Calculated properties

According to r2SCAN, monoclinic Ti$_6$TaMo$_2$ (C2/m) has a single-crystal elastic constant C11 of 217 GPa, a single-crystal elastic constant C12 of 98.0 GPa, a single-crystal elastic constant C13 of 96.0 GPa, a single-crystal elastic constant C22 of 244 GPa, a single-crystal elastic constant C23 of 103 GPa and a single-crystal elastic constant C33 of 226 GPa.
According to HSE06, monoclinic Ce$_4$C$_2$IBr$_4$ (C2/m) has a calculated energy gap of 0.00 eV.
According to r2SCAN+rVV10, Cd5TeSe4 (P3m1) has a mean Bader basin volume V$_{Bader}$ of Cd of 22.6 Å³, a mean Bader basin volume V$_{Bader}$ of Te of 41.7 Å³ and a mean Bader basin volume V$_{Bader}$ of Se of 35.3 Å³.
According to r2SCAN+rVV10, RuIrSb6 (C2/m) has an electric field gradient V$_{zz}$ at Ru of 4.38 ×10²¹ V/m², an asymmetry parameter of the electric field gradient at Ru of 0.14, a magnitude of the Ru quadrupole coupling constant of 48.7 MHz and a highest-frequency Ru NQR line of 14.6 MHz.
According to r2SCAN+U shifted to the HSE06 gap, triclinic Mo$_2$(PO$_4$)$_3$ (P1) has an index of refraction at 53° to the a-axis for a wavelength of 589 nm of 1.94, a refractive index n at 50° from [010] (λ = 589 nm) of 1.97 and a n at 589 nm along the indicatrix axis 21° from the crystallographic c axis of 2.14.
According to r2SCAN, orthorhombic Sr$_2$Ir$_2$In (Immm) has an Ir–Ir nearest-neighbor distance of 2.52 Å, a minimum iridium–indium bond distance d$_{min}$ of 2.77 Å and a minimum strontium–iridium bond distance d$_{min}$ of 3.17 Å.
At the r2SCAN level, orthorhombic Er$_3$O$_2$F$_5$ (Pnma) (remark: 4f levels left out) shows an energy above the ground-state hull of 0.0 meV/atom and a ρ of 8.40 g/cc.
According to r2SCAN+rVV10, monoclinic K$_3$Sc$_2$NpTe$_6$ (C2/m) has an electron effective mass along [010] of 0.65 m₀, an electron effective mass m$_e$* at 8° from a of 0.67 m₀ and an electron effective mass at 8° from the normal to the ab plane of 1.2 m₀.
According to r2SCAN, LaMnAl4 (Cmcm) has a resistivity–mean free path product along the worst axis of 44.3 ×10⁻¹⁶ Ω m².
According to r2SCAN + spin-orbit coupling, CoH4C6O3 (P-1) has a spin splitting of the valence band of 0.00 meV, a spin-splitting parameter α of the valence band of 0.00 eV Å, an energy separation of the spin-split conduction bands of 0.00 meV and a k-linear conduction-band spin-splitting coefficient of 0.00 eV Å.
At the r2SCAN level, orthorhombic MoFeAs (Pnma) shows a mean Bader basin volume V$_{Bader}$ of Mo of 14.5 Å³, a mean Bader basin volume V$_{Bader}$ of Fe of 10.7 Å³ and a mean Bader basin volume V$_{Bader}$ of As of 15.5 Å³.
According to r2SCAN, orthorhombic Zn$_2$MnN$_3$ (Cmc2$_1$) has an atomic volume of 11.2 Å^3/atom.